First-principles data

The Mn_Ga-Zn_Ga complex in alpha-GaN (charge +1, spin 1, about Cs symmetry, nucleus: Ga with 4 N at 1.93 to 2.02 Å, 3.2 Å from the atom with the most spin, mean of 2 alike) was studied in DD-PBE0 on HSE06 geometries (remark: the isotropic part lacks core polarization), where its A_iso(⁶⁹Ga) equals 24.7 MHz and its dipolar hyperfine coupling T(⁶⁹Ga) (A∥ = A_iso + 2T) equals 2.00 MHz.